First-principles data

| Compound | Space group | Functional | Result | measured |
|---|---|---|---|---|
| monoclinic Ca2Y2O5 | C2/m, #12 | DFT-r2SCAN | density 4.10 g/cc; formation energy with respect to competing phases 64 meV atom⁻¹; cohesive energy Ec 6.47 eV atom⁻¹ | - |
| monoclinic FeTiO3F | Pc, #7 | r²SCAN+U | density 4.46 g/cc; formation energy with respect to competing phases 22 meV atom⁻¹ | FeTiO3F (rutile, P42/mnm): density 4.39 g/cm³ (X-ray density, X-ray cell) |
| h-ditungsten trinitride | - | DFT-r2SCAN | net spin moment 0.00 Bohr magnetons per atom | - |
| cubic Nb3MoMn8Sn4 | Pm-3m, #221 | DFT-r2SCAN | heat of formation -0.06 eV atom⁻¹ | - |